1. low-density non-crystalline InGaZnO₄ (mass density 5.24 g/cm³), In atom (bonded to 5 O at 2.05 to 2.22 Å), defect-free, quenched sample 6: r²SCAN (remark: such values missed their lab check, which had only other elements; a learned potential made the glass) ¹¹⁵In C_Q 155 MHz, quadrupolar asymmetry parameter η_Q 0.26